wurtzite gallium mononitride, complex formed by a Zn-on-Ga substitution and a Zn-on-Ga substitution, charge 0, spin 1, about Cs symmetry, nucleus: Ga with 4 N at 1.93 to 1.94 Å, 1.93 Å from the atom with the most spin by r2SCAN on HSE06 geometries (remark: probably depends on the cell's size; the isotropic part lacks core polarization; in a test radical the isotropic part was over 25% off the all-electron value) -> isotropic ⁶⁹Ga hyperfine coupling a -57.2 MHz, axial ⁶⁹Ga hyperfine coupling b (A∥ = a + 2b) 1.48 MHz
β-Ga2O3 (C2/m), vacancy of O next to a vacancy of O, charge +1, spin 1/2, on the O site with 3 Ga at a mean 1.91 Å and the O site with 3 Ga at a mean 1.87 Å, about C1 symmetry, nucleus: Ga with 2 O at 1.90 to 1.92 Å and 1 Ga at 2.56 Å, with the most spin by r2SCAN on HSE06 geometries (remark: this charge is never the stable one; the isotropic part lacks core polarization; in a test radical the isotropic part was over 25% off the all-electron value) -> isotropic ⁶⁹Ga hyperfine coupling a 320 MHz, axial ⁶⁹Ga hyperfine coupling b (A∥ = a + 2b) 67.6 MHz